Relaxed structures from a DFT study of Mg in place of Ga paired with Hf in place of Ga at the 180° domain wall on (21-30) in wurtzite GaN

They can include metastable forms and reference structures, such as a clean host or a free molecule. Learned potentials proposed many of the starting structures, and made any amorphous part.

The defect with the wall at one place (Ga106HfMgN108), relaxed in r2SCAN+rVV10:
216
Lattice="10.3488 0 0 0 8.4054 0 -0.0001 2.9988 28.1843" pbc="T T T"
N 2.783 0.244 0.391
N 7.956 0.244 0.391
Ga 4.757 0.26 0.393
Ga 9.931 0.26 0.393
N 0.194 2.029 0.74
Ga 2.17 2.012 0.739
N 5.368 2.03 0.741
Ga 7.343 2.013 0.738
N 2.777 5.657 1.44
Ga 4.756 5.661 1.446
N 7.951 5.657 1.44
Ga 9.931 5.661 1.444
Ga 2.148 7.442 1.739
Ga 7.321 7.442 1.739
N 0.21 7.45 1.752
N 5.383 7.45 1.757
Ga 4.733 2.649 2.441
Ga 9.907 2.649 2.438
N 2.792 2.651 2.452
N 7.966 2.651 2.451
N 0.206 4.44 2.795
Ga 2.148 4.446 2.785
N 5.379 4.441 2.8
Ga 7.322 4.446 2.784
N 2.787 8.053 3.482
Ga 4.733 8.055 3.485
N 7.96 8.053 3.481
Ga 9.907 8.056 3.477
N 0.2 1.446 3.829
Ga 2.147 1.444 3.829
N 5.374 1.448 3.834
Ga 7.321 1.444 3.828
N 2.787 5.046 4.526
Ga 4.733 5.047 4.527
N 7.96 5.046 4.525
Ga 9.907 5.045 4.519
N 0.201 6.846 4.85
Ga 2.15 6.848 4.857
N 5.373 6.848 4.867
Ga 7.322 6.848 4.856
N 2.786 2.046 5.564
Ga 4.735 2.046 5.56
N 7.961 2.047 5.561
Ga 9.909 2.046 5.553
N 0.2 3.844 5.902
Ga 2.148 3.846 5.904
N 5.373 3.846 5.913
Ga 7.321 3.847 5.904
N 2.788 7.45 6.595
Ga 4.736 7.449 6.596
Ga 9.907 7.449 6.569
N 7.959 7.45 6.592
N 0.2 0.837 6.936
Ga 2.149 0.842 6.942
N 5.372 0.844 6.949
Ga 7.32 0.844 6.939
N 2.785 4.446 7.644
Ga 4.735 4.446 7.643
N 7.961 4.447 7.641
Ga 9.91 4.444 7.627
N 0.202 6.25 7.945
Ga 2.149 6.249 7.967
N 5.37 6.249 7.985
Ga 7.315 6.248 7.967
N 2.785 1.438 8.68
Ga 4.733 1.446 8.677
N 7.96 1.443 8.673
Ga 9.908 1.437 8.658
N 0.202 3.228 9.001
Ga 2.148 3.236 9.015
N 5.37 3.245 9.031
Ga 7.315 3.24 9.015
Ga 9.898 6.867 9.648
N 2.794 6.858 9.707
Ga 4.743 6.851 9.723
N 7.963 6.86 9.698
N 0.199 8.644 10.063
N 5.375 8.647 10.063
Ga 2.147 8.651 10.075
Ga 7.313 8.652 10.059
Ga 9.902 3.818 10.725
N 2.799 3.84 10.755
N 7.969 3.845 10.751
Ga 4.743 3.855 10.775
N 0.186 5.616 10.959
Ga 2.2 5.626 11.037
N 5.376 5.645 11.084
Ga 7.351 5.64 11.054
N 2.785 9.259 11.782
Ga 4.763 9.283 11.779
N 7.938 9.281 11.763
Ga 9.905 9.334 11.756
Ga 2.182 2.629 12.133
Ga 7.332 2.647 12.129
N 0.209 2.668 12.112
N 5.36 2.65 12.133
N 2.253 6.242 12.906
Hf 0.186 6.266 12.896
Ga 5.465 6.265 12.929
N 7.487 6.26 12.9
Ga 2.87 8.036 13.295
N 4.842 8.035 13.27
Ga 7.978 8.078 13.287
N 9.979 8.163 13.295
Ga 0.263 3.221 13.998
N 2.246 3.25 13.965
Ga 5.427 3.248 13.992
N 7.398 3.237 13.972
Ga 2.898 5.029 14.322
Ga 8.009 5.015 14.319
N 9.931 4.965 14.272
N 4.841 5.054 14.278
N 2.226 8.653 14.991
Ga 5.447 8.658 15.006
N 7.381 8.665 14.995
Ga 0.279 8.689 15.06
N 4.798 2.044 15.343
Ga 2.857 2.047 15.351
Ga 8.04 2.05 15.352
N 9.98 2.063 15.365
N 2.301 5.643 16.019
N 7.399 5.649 16.04
Mg 0.264 5.631 16.096
Ga 5.449 5.654 16.053
Ga 2.865 7.428 16.389
N 4.821 7.459 16.382
Ga 8.047 7.458 16.394
N 9.958 7.522 16.393
N 2.219 2.64 17.078
Ga 5.447 2.642 17.089
N 7.387 2.633 17.077
Ga 0.263 2.652 17.124
N 4.819 4.441 17.424
Ga 8.041 4.434 17.446
Ga 2.86 4.452 17.415
N 9.947 4.384 17.515
Ga 0.263 8.043 18.118
N 2.22 8.045 18.114
Ga 5.446 8.049 18.123
N 7.387 8.047 18.123
Ga 2.852 9.845 18.465
N 4.802 9.848 18.466
Ga 8.039 9.844 18.469
N 9.982 9.835 18.493
Ga 0.262 5.028 19.175
N 2.22 5.042 19.157
Ga 5.443 5.045 19.161
N 7.383 5.047 19.17
Ga 2.851 6.843 19.5
N 4.801 6.846 19.503
Ga 8.034 6.843 19.504
N 9.981 6.839 19.513
Ga 0.267 10.449 20.211
N 2.219 10.447 20.2
Ga 5.445 10.449 20.197
N 7.393 10.449 20.2
Ga 2.856 3.843 20.539
N 4.804 3.842 20.545
Ga 8.036 3.845 20.545
N 9.981 3.838 20.58
Ga 0.27 7.445 21.236
N 2.22 7.446 21.237
Ga 5.445 7.446 21.232
N 7.394 7.447 21.238
Ga 2.858 9.246 21.579
N 4.808 9.246 21.583
Ga 8.034 9.247 21.581
N 9.981 9.243 21.595
Ga 0.274 4.444 22.289
N 2.223 4.445 22.277
Ga 5.446 4.444 22.272
N 7.393 4.445 22.279
Ga 2.86 6.245 22.616
N 4.809 6.244 22.62
Ga 8.035 6.245 22.617
N 9.983 6.245 22.628
Ga 0.272 9.847 23.319
N 2.223 9.848 23.317
Ga 5.447 9.847 23.313
N 7.396 9.849 23.317
Ga 2.865 3.243 23.651
N 4.811 3.243 23.659
Ga 8.038 3.244 23.652
N 9.984 3.241 23.672
Ga 0.276 6.848 24.349
Ga 5.451 6.847 24.345
N 2.224 6.844 24.352
N 7.398 6.844 24.353
Ga 2.866 8.641 24.689
N 4.812 8.644 24.7
Ga 8.04 8.642 24.69
N 9.986 8.644 24.706
Ga 0.278 3.844 25.396
Ga 5.452 3.844 25.39
N 2.221 3.85 25.387
N 7.394 3.85 25.388
Ga 2.868 5.642 25.734
N 4.809 5.64 25.732
Ga 8.042 5.642 25.734
N 9.983 5.639 25.736
N 2.218 9.246 26.428
N 7.392 9.246 26.428
Ga 0.28 9.254 26.436
Ga 5.454 9.254 26.433
Ga 2.847 11.035 26.729
N 4.826 11.039 26.744
Ga 8.02 11.035 26.73
N 9.999 11.038 26.747
Ga 0.259 6.279 27.437
N 2.235 6.261 27.444
Ga 5.433 6.279 27.436
N 7.408 6.262 27.443
Ga 2.847 8.031 27.782
N 4.822 8.047 27.794
Ga 8.02 8.031 27.781
N 9.995 8.046 27.794

The defect with the wall at one place (Ga106HfMgN108), relaxed in r2SCAN+rVV10:
216
Lattice="10.3488 0 0 0 8.4054 0 -0.0001 2.9988 28.1843" pbc="T T T"
N 2.783 0.243 0.391
N 7.955 0.244 0.391
Ga 4.757 0.259 0.393
Ga 9.93 0.26 0.393
N 0.194 2.028 0.741
Ga 2.17 2.011 0.739
N 5.367 2.029 0.741
Ga 7.343 2.012 0.739
N 2.777 5.656 1.439
Ga 4.756 5.66 1.445
N 7.95 5.656 1.439
Ga 9.93 5.66 1.444
Ga 2.147 7.441 1.739
Ga 7.32 7.441 1.739
N 0.209 7.449 1.753
N 5.382 7.45 1.757
Ga 4.731 2.648 2.441
Ga 9.906 2.648 2.439
N 2.791 2.65 2.452
N 7.965 2.65 2.452
N 0.204 4.439 2.794
Ga 2.147 4.445 2.783
N 5.378 4.44 2.799
Ga 7.32 4.446 2.784
N 2.785 8.052 3.481
Ga 4.731 8.055 3.484
N 7.959 8.052 3.482
Ga 9.905 8.055 3.477
N 0.198 1.445 3.829
Ga 2.146 1.442 3.828
N 5.372 1.447 3.833
Ga 7.319 1.443 3.828
N 2.784 5.045 4.524
Ga 4.731 5.046 4.524
N 7.958 5.046 4.524
Ga 9.905 5.045 4.517
N 0.198 6.845 4.852
Ga 2.148 6.847 4.856
N 5.371 6.847 4.866
Ga 7.319 6.847 4.857
N 2.784 2.045 5.564
Ga 4.732 2.045 5.56
N 7.958 2.045 5.563
Ga 9.907 2.043 5.554
N 0.197 3.842 5.899
Ga 2.145 3.845 5.9
N 5.37 3.845 5.91
Ga 7.318 3.846 5.901
N 2.785 7.449 6.593
Ga 4.732 7.449 6.593
N 7.956 7.449 6.595
Ga 9.904 7.449 6.57
N 0.196 0.836 6.938
Ga 2.146 0.841 6.941
N 5.369 0.844 6.949
Ga 7.317 0.843 6.941
N 2.782 4.446 7.638
Ga 4.73 4.446 7.637
N 7.957 4.447 7.638
Ga 9.905 4.441 7.622
N 0.197 6.246 7.947
Ga 2.146 6.248 7.969
N 5.369 6.247 7.983
Ga 7.314 6.247 7.971
N 2.781 1.44 8.68
Ga 4.732 1.444 8.68
N 7.957 1.442 8.679
Ga 9.906 1.431 8.664
N 0.197 3.227 8.994
Ga 2.144 3.24 9.011
N 5.369 3.247 9.024
Ga 7.314 3.243 9.013
Ga 9.897 6.86 9.65
N 7.951 6.847 9.711
N 2.787 6.855 9.702
Ga 4.733 6.859 9.708
N 0.189 8.643 10.069
Ga 2.14 8.647 10.065
Ga 7.313 8.65 10.06
N 5.369 8.652 10.07
N 2.796 3.843 10.744
Ga 9.903 3.812 10.716
Ga 4.736 3.839 10.763
N 7.958 3.855 10.75
N 0.226 5.609 10.975
Ga 2.181 5.636 11.07
Ga 7.288 5.642 11.087
N 5.352 5.65 11.106
N 2.792 9.253 11.795
Ga 4.73 9.263 11.811
N 7.96 9.252 11.796
Ga 9.9 9.303 11.801
Ga 2.175 2.642 12.116
N 5.36 2.641 12.121
Ga 7.335 2.641 12.116
N 0.195 2.66 12.102
N 2.695 6.259 12.827
Ga 4.728 6.279 12.829
N 7.918 6.274 12.814
Hf 9.981 6.275 12.818
Ga 2.204 8.082 13.204
N 5.333 8.053 13.177
Ga 7.304 8.066 13.176
N 0.203 8.174 13.216
Ga 0.27 3.216 13.987
N 2.241 3.233 13.957
N 7.403 3.236 13.957
Ga 5.426 3.262 13.974
N 4.827 5.04 14.297
N 9.987 4.959 14.302
Ga 2.844 5.008 14.354
Ga 8.009 4.989 14.35
N 2.264 8.661 15.036
Ga 5.422 8.669 15.044
N 7.396 8.661 15.004
Ga 0.286 8.701 15.107
Ga 2.871 2.048 15.35
Ga 8.042 2.034 15.338
N 4.807 2.058 15.336
N 9.978 2.066 15.36
N 2.299 5.645 16.041
Ga 5.45 5.651 16.034
N 7.403 5.651 16.036
Mg 0.276 5.641 16.1
Ga 2.876 7.425 16.392
N 4.825 7.45 16.387
Ga 8.05 7.464 16.382
N 9.957 7.52 16.402
N 2.225 2.644 17.078
Ga 5.457 2.648 17.087
N 7.395 2.634 17.068
Ga 0.268 2.66 17.121
N 4.827 4.444 17.424
Ga 8.049 4.431 17.447
Ga 2.869 4.45 17.425
N 9.952 4.389 17.517
Ga 0.27 8.044 18.126
N 2.226 8.044 18.119
Ga 5.454 8.048 18.128
N 7.394 8.045 18.12
Ga 2.857 9.845 18.463
N 4.808 9.849 18.461
Ga 8.044 9.844 18.463
N 9.989 9.838 18.49
Ga 0.268 5.028 19.177
N 2.225 5.042 19.164
Ga 5.448 5.046 19.16
N 7.388 5.048 19.167
Ga 2.856 6.844 19.504
N 4.806 6.846 19.504
Ga 8.04 6.844 19.502
N 9.986 6.839 19.516
N 2.224 10.448 20.2
Ga 5.45 10.449 20.194
N 7.398 10.449 20.195
Ga 0.272 10.45 20.209
Ga 2.861 3.843 20.542
N 4.81 3.842 20.544
Ga 8.041 3.844 20.544
N 9.985 3.838 20.581
Ga 0.274 7.445 21.239
N 2.224 7.447 21.24
Ga 5.45 7.446 21.233
N 7.398 7.447 21.237
Ga 2.862 9.247 21.579
N 4.812 9.247 21.581
Ga 8.038 9.247 21.578
N 9.986 9.244 21.593
Ga 0.278 4.444 22.29
N 2.227 4.445 22.28
Ga 5.45 4.443 22.271
N 7.397 4.445 22.278
Ga 2.864 6.245 22.618
N 4.813 6.244 22.62
Ga 8.039 6.245 22.617
N 9.986 6.245 22.629
Ga 0.275 9.847 23.319
N 2.226 9.848 23.317
Ga 5.45 9.847 23.311
N 7.4 9.849 23.316
Ga 2.868 3.243 23.652
N 4.814 3.243 23.659
Ga 8.041 3.243 23.652
N 9.987 3.241 23.672
Ga 5.453 6.847 24.345
Ga 0.278 6.848 24.351
N 2.227 6.844 24.354
N 7.401 6.844 24.353
Ga 2.869 8.641 24.689
N 4.815 8.644 24.699
Ga 8.043 8.642 24.689
N 9.989 8.644 24.705
Ga 0.28 3.844 25.397
N 2.223 3.85 25.388
Ga 5.454 3.844 25.39
N 7.396 3.85 25.387
Ga 2.869 5.641 25.735
N 4.81 5.639 25.732
Ga 8.043 5.641 25.734
N 9.985 5.639 25.736
N 2.219 9.245 26.428
N 7.393 9.246 26.427
Ga 0.281 9.254 26.436
Ga 5.455 9.254 26.433
Ga 2.848 11.034 26.73
N 4.827 11.039 26.744
Ga 8.021 11.035 26.729
N 10 11.038 26.748
Ga 0.26 6.279 27.438
N 2.236 6.261 27.444
Ga 5.434 6.279 27.436
N 7.409 6.261 27.443
Ga 2.847 8.031 27.781
N 4.822 8.047 27.793
Ga 8.021 8.031 27.78
N 9.996 8.046 27.793

The defect with the wall at one place (Ga106HfMgN108), relaxed in r2SCAN+rVV10:
216
Lattice="10.3488 0 0 0 8.4054 0 -0.0001 2.9988 28.1843" pbc="T T T"
N 2.786 0.243 0.394
N 7.959 0.244 0.394
Ga 4.76 0.26 0.397
Ga 9.934 0.26 0.396
N 0.197 2.029 0.743
Ga 2.173 2.012 0.741
N 5.371 2.03 0.744
Ga 7.346 2.012 0.741
N 2.78 5.657 1.442
Ga 4.759 5.661 1.449
N 7.953 5.657 1.442
Ga 9.933 5.661 1.447
Ga 2.15 7.441 1.742
Ga 7.323 7.441 1.743
N 0.212 7.45 1.757
N 5.385 7.45 1.761
Ga 4.734 2.649 2.443
Ga 9.909 2.649 2.441
N 2.793 2.651 2.454
N 7.968 2.651 2.454
N 0.207 4.439 2.798
Ga 2.15 4.446 2.786
N 5.381 4.441 2.803
Ga 7.323 4.446 2.787
N 2.788 8.052 3.485
Ga 4.734 8.055 3.488
N 7.961 8.052 3.486
Ga 9.908 8.055 3.481
N 0.201 1.446 3.831
Ga 2.149 1.443 3.83
N 5.375 1.447 3.836
Ga 7.322 1.444 3.831
N 2.787 5.046 4.527
Ga 4.734 5.047 4.528
N 7.961 5.046 4.528
Ga 9.908 5.046 4.521
N 0.201 6.846 4.856
Ga 2.151 6.848 4.86
N 5.374 6.848 4.87
Ga 7.322 6.848 4.862
N 2.786 2.046 5.565
Ga 4.734 2.046 5.562
N 7.96 2.046 5.566
Ga 9.909 2.045 5.555
N 0.2 3.844 5.903
Ga 2.148 3.846 5.905
N 5.372 3.846 5.914
Ga 7.321 3.846 5.906
N 2.786 7.449 6.597
Ga 4.734 7.449 6.598
N 7.958 7.449 6.6
Ga 9.906 7.45 6.575
N 0.199 0.839 6.938
Ga 2.148 0.842 6.942
Ga 7.318 0.844 6.942
N 5.371 0.844 6.95
N 2.783 4.447 7.642
Ga 4.732 4.447 7.642
N 7.958 4.447 7.643
Ga 9.906 4.444 7.625
N 0.198 6.247 7.954
Ga 2.148 6.249 7.975
N 5.37 6.249 7.989
Ga 7.316 6.247 7.977
N 2.783 1.442 8.678
Ga 4.732 1.444 8.679
N 7.958 1.443 8.678
Ga 9.906 1.437 8.661
N 0.198 3.232 9.001
Ga 2.148 3.242 9.02
N 5.37 3.245 9.029
Ga 7.316 3.242 9.021
N 7.953 6.847 9.72
N 2.786 6.857 9.709
Ga 4.733 6.856 9.718
Ga 9.901 6.861 9.657
N 0.191 8.648 10.059
Ga 2.144 8.653 10.064
N 5.37 8.654 10.07
Ga 7.313 8.653 10.061
Ga 9.902 3.82 10.716
N 2.787 3.836 10.754
Ga 4.732 3.84 10.762
N 7.955 3.846 10.757
N 0.225 5.624 10.997
Ga 2.187 5.638 11.079
N 5.344 5.649 11.113
Ga 7.278 5.635 11.081
N 2.789 9.266 11.79
Ga 4.73 9.259 11.807
N 7.958 9.253 11.795
Ga 9.902 9.289 11.785
N 0.199 2.656 12.12
N 5.377 2.646 12.15
Ga 7.316 2.648 12.162
Ga 2.144 2.652 12.16
N 7.894 6.246 12.844
N 2.754 6.253 12.84
Hf 9.939 6.266 12.84
Ga 4.716 6.256 12.871
Ga 2.22 8.08 13.187
N 5.326 8.051 13.174
Ga 7.294 8.067 13.165
N 0.219 8.154 13.188
N 2.783 3.248 13.861
Ga 9.938 3.239 13.868
Ga 4.753 3.274 13.874
N 7.954 3.257 13.863
N 0.236 4.979 14.188
N 5.346 5.052 14.227
Ga 2.206 5.021 14.268
Ga 7.309 5.009 14.25
N 2.262 8.654 15.021
Ga 5.426 8.673 15.037
N 7.396 8.65 14.997
Ga 0.291 8.704 15.084
Ga 2.854 2.024 15.383
N 4.827 2.042 15.365
Ga 8.025 2.008 15.376
N 9.998 2.055 15.372
N 2.344 5.646 16.048
Mg 0.265 5.645 16.121
Ga 5.416 5.662 16.093
N 7.412 5.652 16.066
Ga 2.88 7.427 16.384
N 4.823 7.463 16.392
Ga 8.057 7.45 16.376
N 9.964 7.524 16.388
N 2.224 2.645 17.084
Ga 5.462 2.647 17.086
N 7.396 2.637 17.077
Ga 0.272 2.657 17.111
Ga 2.872 4.447 17.422
N 4.823 4.433 17.443
Ga 8.055 4.435 17.439
N 9.956 4.382 17.515
Ga 0.274 8.046 18.118
N 2.23 8.045 18.114
N 7.401 8.047 18.117
Ga 5.461 8.055 18.132
Ga 2.863 9.842 18.47
Ga 8.051 9.842 18.469
N 9.994 9.838 18.489
N 4.813 9.851 18.468
Ga 0.272 5.027 19.176
N 2.229 5.041 19.163
Ga 5.457 5.045 19.172
N 7.395 5.045 19.169
Ga 2.86 6.843 19.5
N 4.812 6.846 19.505
Ga 8.044 6.843 19.5
N 9.991 6.839 19.51
Ga 0.277 10.45 20.208
N 2.228 10.448 20.202
Ga 5.454 10.45 20.199
N 7.402 10.45 20.199
Ga 2.865 3.844 20.544
Ga 8.046 3.845 20.545
N 4.813 3.842 20.551
N 9.99 3.838 20.581
Ga 0.278 7.444 21.235
N 2.228 7.446 21.238
Ga 5.454 7.446 21.235
N 7.403 7.447 21.237
Ga 2.866 9.246 21.581
N 4.816 9.246 21.585
Ga 8.042 9.246 21.581
N 9.99 9.243 21.594
Ga 0.281 4.443 22.29
N 2.23 4.445 22.282
Ga 5.455 4.443 22.277
N 7.402 4.445 22.281
Ga 2.868 6.245 22.618
N 4.816 6.245 22.622
Ga 8.043 6.245 22.618
N 9.991 6.245 22.628
Ga 0.279 9.847 23.319
N 2.23 9.848 23.319
Ga 5.454 9.847 23.315
N 7.404 9.848 23.318
Ga 2.871 3.243 23.654
N 4.817 3.243 23.663
Ga 8.045 3.243 23.654
N 9.991 3.241 23.673
Ga 5.457 6.847 24.348
Ga 0.282 6.848 24.35
N 2.23 6.844 24.355
N 7.404 6.844 24.354
Ga 2.872 8.641 24.691
N 4.818 8.644 24.703
Ga 8.046 8.641 24.691
N 9.992 8.644 24.707
Ga 0.283 3.843 25.398
N 2.226 3.85 25.39
Ga 5.458 3.844 25.393
N 7.4 3.85 25.39
Ga 2.873 5.642 25.736
N 4.814 5.64 25.735
Ga 8.047 5.642 25.736
N 9.988 5.64 25.737
N 2.223 9.246 26.43
N 7.397 9.246 26.43
Ga 0.284 9.254 26.438
Ga 5.459 9.254 26.436
Ga 2.851 11.034 26.732
N 4.83 11.039 26.748
Ga 8.025 11.035 26.732
N 10.004 11.038 26.75
Ga 0.263 6.279 27.439
N 2.239 6.261 27.446
Ga 5.437 6.279 27.439
N 7.413 6.261 27.445
Ga 2.851 8.031 27.784
N 4.826 8.047 27.796
Ga 8.024 8.031 27.783
N 9.999 8.047 27.796

The defect with the wall at one place (Ga106HfMgN108), relaxed in r2SCAN+rVV10:
216
Lattice="10.3488 0 0 0 8.4054 0 -0.0001 2.9988 28.1843" pbc="T T T"
N 2.786 0.243 0.393
N 7.96 0.243 0.394
Ga 4.761 0.259 0.396
Ga 9.935 0.26 0.396
N 0.198 2.029 0.743
Ga 2.174 2.011 0.741
N 5.371 2.029 0.744
Ga 7.347 2.011 0.741
N 2.78 5.656 1.442
Ga 4.759 5.66 1.449
N 7.954 5.656 1.443
Ga 9.934 5.66 1.447
Ga 2.15 7.441 1.741
Ga 7.324 7.441 1.742
N 0.212 7.449 1.756
N 5.386 7.45 1.76
Ga 4.735 2.648 2.444
Ga 9.909 2.648 2.441
N 2.794 2.65 2.454
N 7.968 2.65 2.455
N 0.207 4.439 2.798
Ga 2.15 4.445 2.787
N 5.381 4.44 2.803
Ga 7.324 4.446 2.787
N 2.788 8.052 3.484
Ga 4.734 8.055 3.487
N 7.962 8.051 3.485
Ga 9.908 8.055 3.481
N 0.201 1.445 3.832
Ga 2.149 1.443 3.83
N 5.375 1.447 3.836
Ga 7.322 1.443 3.831
N 2.787 5.045 4.528
Ga 4.733 5.046 4.528
N 7.961 5.045 4.529
Ga 9.908 5.045 4.521
N 0.201 6.845 4.856
Ga 2.151 6.847 4.859
N 5.374 6.847 4.87
Ga 7.322 6.847 4.861
N 2.786 2.046 5.565
Ga 4.734 2.045 5.562
N 7.96 2.045 5.566
Ga 9.909 2.044 5.556
N 0.199 3.843 5.904
Ga 2.148 3.845 5.905
N 5.372 3.845 5.915
Ga 7.32 3.845 5.906
N 2.786 7.449 6.596
Ga 4.734 7.449 6.597
N 7.958 7.449 6.599
Ga 9.906 7.449 6.574
N 0.198 0.838 6.94
Ga 2.147 0.842 6.943
Ga 7.318 0.843 6.944
N 5.371 0.843 6.951
N 2.783 4.446 7.643
Ga 4.731 4.446 7.642
N 7.958 4.445 7.644
Ga 9.906 4.442 7.626
N 0.197 6.246 7.952
Ga 2.147 6.248 7.973
N 5.37 6.248 7.987
Ga 7.315 6.246 7.975
N 2.782 1.442 8.679
Ga 4.731 1.444 8.68
N 7.957 1.442 8.68
Ga 9.905 1.435 8.663
N 0.197 3.23 9.003
Ga 2.147 3.241 9.021
N 5.369 3.245 9.031
Ga 7.315 3.241 9.022
N 7.951 6.846 9.717
N 2.785 6.857 9.704
Ga 4.73 6.856 9.713
Ga 9.899 6.859 9.654
N 0.19 8.644 10.063
Ga 2.144 8.652 10.068
N 5.369 8.652 10.07
Ga 7.314 8.652 10.066
Ga 9.902 3.815 10.722
N 2.784 3.837 10.757
Ga 4.731 3.837 10.767
N 7.952 3.847 10.76
N 0.224 5.623 10.993
Ga 2.185 5.641 11.075
Ga 7.276 5.639 11.08
N 5.342 5.651 11.108
N 7.952 9.245 11.8
N 2.784 9.259 11.792
Ga 4.728 9.26 11.802
Ga 9.9 9.29 11.785
N 0.191 2.658 12.131
N 5.369 2.649 12.157
Ga 7.312 2.645 12.155
Ga 2.14 2.65 12.155
N 7.89 6.25 12.839
N 2.748 6.261 12.834
Hf 9.936 6.267 12.831
Ga 4.714 6.25 12.863
Ga 2.188 8.09 13.22
N 5.346 8.053 13.193
Ga 7.276 8.078 13.211
N 0.235 8.162 13.219
N 2.792 3.233 13.882
Ga 4.725 3.249 13.911
N 7.963 3.241 13.884
Ga 9.905 3.22 13.904
N 0.224 4.975 14.169
Ga 2.202 5.027 14.25
N 5.337 5.044 14.216
Ga 7.303 5.016 14.234
N 2.79 8.677 14.925
Ga 4.76 8.692 14.934
N 7.939 8.665 14.898
Ga 9.924 8.731 14.98
Ga 2.168 2.041 15.279
Ga 7.338 2.03 15.27
N 0.197 2.08 15.284
N 5.366 2.058 15.265
N 2.334 5.637 16.035
Mg 0.263 5.646 16.104
N 7.404 5.638 16.055
Ga 5.414 5.666 16.078
Ga 2.851 7.406 16.412
Ga 8.038 7.414 16.42
N 4.84 7.45 16.407
N 9.978 7.506 16.417
N 2.247 2.649 17.111
N 7.41 2.639 17.103
Ga 5.438 2.657 17.128
Ga 0.26 2.666 17.156
Ga 2.873 4.442 17.414
N 4.819 4.443 17.438
Ga 8.056 4.426 17.432
N 9.955 4.393 17.51
Ga 0.28 8.048 18.115
N 2.23 8.049 18.12
N 7.397 8.049 18.127
Ga 5.462 8.053 18.123
Ga 2.868 9.844 18.465
N 4.811 9.844 18.474
Ga 8.054 9.842 18.463
N 9.992 9.834 18.497
Ga 0.275 5.034 19.175
N 2.232 5.044 19.159
N 7.398 5.047 19.165
Ga 5.459 5.051 19.171
Ga 2.865 6.842 19.505
N 4.814 6.849 19.506
Ga 8.048 6.842 19.507
N 9.994 6.844 19.514
N 2.231 10.447 20.203
Ga 5.46 10.449 20.204
N 7.406 10.447 20.199
Ga 0.281 10.45 20.215
Ga 2.866 3.844 20.539
N 4.816 3.842 20.547
Ga 8.047 3.845 20.542
N 9.993 3.84 20.577
Ga 0.281 7.445 21.237
N 2.231 7.448 21.24
Ga 5.457 7.447 21.235
N 7.405 7.448 21.24
Ga 2.869 9.247 21.582
N 4.818 9.247 21.587
Ga 8.045 9.248 21.582
N 9.992 9.244 21.596
Ga 0.283 4.444 22.289
N 2.233 4.445 22.279
Ga 5.457 4.444 22.275
N 7.404 4.445 22.278
Ga 2.87 6.245 22.619
N 4.819 6.245 22.622
Ga 8.045 6.244 22.619
N 9.993 6.245 22.629
Ga 0.281 9.847 23.322
N 2.232 9.848 23.32
Ga 5.457 9.847 23.317
N 7.406 9.848 23.319
Ga 2.873 3.244 23.653
N 4.819 3.244 23.662
Ga 8.047 3.244 23.653
N 9.993 3.242 23.672
Ga 5.459 6.847 24.348
Ga 0.284 6.848 24.352
N 2.232 6.844 24.355
N 7.406 6.844 24.355
Ga 2.874 8.641 24.692
N 4.82 8.644 24.703
Ga 8.048 8.641 24.692
N 9.994 8.644 24.708
Ga 0.285 3.844 25.398
N 2.228 3.85 25.389
Ga 5.459 3.844 25.393
N 7.401 3.85 25.389
Ga 2.874 5.642 25.737
N 4.815 5.64 25.735
Ga 8.049 5.642 25.737
N 9.99 5.64 25.738
N 2.224 9.245 26.43
N 7.398 9.245 26.43
Ga 0.286 9.254 26.439
Ga 5.46 9.254 26.437
Ga 2.853 11.034 26.732
N 4.832 11.039 26.747
Ga 8.026 11.035 26.732
N 10.005 11.038 26.75
Ga 0.264 6.279 27.44
N 2.24 6.261 27.446
Ga 5.438 6.279 27.439
N 7.414 6.261 27.446
Ga 2.852 8.031 27.784
N 4.827 8.047 27.797
Ga 8.025 8.03 27.784
N 10 8.046 27.797
